Calculated properties

a-InZnO (In:Zn = 2:1), O atom (bonded to 3 In and 1 Zn; 3.42 Å from the defect) at an O vacancy (charge +2; the missing O was bonded to 3 In; nearest metals In at 2.1 Å, In at 2.5 Å, In at 2.8 Å, Zn at 3.0 Å and Zn at 3.3 Å) / DFT (r2SCAN) (remark: not checked against measurements; a learned potential made the glass; includes a lasting rearrangement of the glass; without the cell's charged background, about 0.2 eV higher per unit of positive charge; with the core hole its sign may differ) / O 1s binding energy shift without final-state effects, relative to the O average in the defect-free film: -0.17 eV / defect-induced initial-state shift in the O 1s binding energy of the same atom: -0.04 eV
silicon-rich hydrogenated amorphous silicon nitride (SiN:H) with 13% H (modelled as Si52N56H16), reaction Si-Si + HCl → Si-Cl + H-Si of one molecule with one Si-Si bond, at one 2.41 Å bond picked as typical, with the attacked Si bonded to 1 H, 2 N and 1 Si, and the leaving Si to 3 N and 1 Si at angles of 107°, 110° and 111° to the bond / r2SCAN+rVV10 (remark: the glass is a bond-switching model) / theoretical HOMO–LUMO gap at Γ of the initial molecule-free cell: 2.65 eV / theoretical Γ–Γ gap of the periodic cell at the reactant-complex geometry: 2.62 eV / theoretical E_LUMO − E_HOMO at Γ for the TS cell: 2.62 eV / theoretical product-state energy gap of the cell at the Gamma point: 2.59 eV
wurtzite BeO (P6₃mc), Ga in an interstitial position (Gaᵢ), in the lowest-energy configuration along its migration path / DFT (r2SCAN) (remark: a rival form or path lies close; not checked against measurements) / algebraically smallest eigenvalue of P_ij, the elastic dipole tensor, in the +1 charge state with E_F at the valence-band edge (positive if the crystal expands): 17.1 eV / intermediate principal value of the force dipole tensor (elastic dipole, positive for dilation of the crystal) in the +1 charge state, E_F at the valence band top: 25.5 eV / maximum principal elastic dipole, charge +1, E_F − E_VBM = 0 (positive for expansion): 43.9 eV
N2H4(ads) → 2 NH2(ads) on Mo(110) with 5.3 preadsorbed Cl atoms per nm², lateral cell area: 1.12 nm² / rev-vdW-DF2 (remark: this method missed its lab check on clean surfaces' barriers; the layer rearranges into a higher form than its reference, and a lower one may exist; any barrier to entering the layer is left out) / transition-state energy relative to the gas-phase reactant: -1.19 eV